## Hf3Ga2 (space group P4/mbm), +3% biaxial strain in the (001) plane
r2SCAN+SOC results
cell volume per atom: 19 Å3/atom

## PbMnWO$_{6}$ (space group P312, no. 149), parallel spin configuration
AM05 results
cell volume per atom: 13 Å3/atom